We ran r2SCAN meta-GGA on Ge 3d core electrons in alpha-GeSe (Pnma, no. 62) (reference: germanium, in space group 227) and found that its binding energy from the valence band top is 29.80 eV, its binding energy shift is 0.44 eV, its initial state part of the shift is 0.07 eV and its screening part of the shift is 0.37 eV.
When the N 1s core level of Sr3P6O6N8 (P-3) (reference: TiN, in space group 225) is calculated with r2SCAN meta-GGA, the binding energy from the valence band top is 396.50 eV, the binding energy shift is -0.67 eV, the initial state part of the shift is -2.63 eV and the screening part of the shift is 1.96 eV.
When As 3d5/2 core electrons in SrLaAsSe (R3m, no. 160) is calculated with HSE06 hybrid DFT, the binding energy from the valence band top is 38.34 eV.
When S 2p core electrons in Cu2ZnSiS4 (Pmn2_1, no. 31) (reference: 2H-TaS2, in space group 194) is calculated with r2SCAN meta-GGA, the binding energy from the valence band top is 162.49 eV, the binding energy shift is 1.68 eV, the initial state part of the shift is 0.95 eV and the screening part of the shift is 0.74 eV.
We ran HSE06 hybrid DFT on Nb 3d5/2 core electrons in BaNb2O6 (C222_1, no. 20) and found that its binding energy from the valence band top is 202.85 eV.
When O 1s core electrons in C2H3O7PU (P2_1/c, no. 14) is calculated with HSE06 hybrid DFT, the binding energy from the valence band top is 528.01 eV.
When Fe 2p3/2 core electrons in RbFe2Te3 (Cmcm, no. 63) is calculated with HSE06 hybrid DFT, the binding energy from the valence band top is 706.11 eV.
When Nb 3d5/2 core electrons in orthorhombic Ni4Nb2O9 (Pbcn, no. 60) is calculated with r2SCAN+U, the binding energy from the valence band top is 205.25 eV.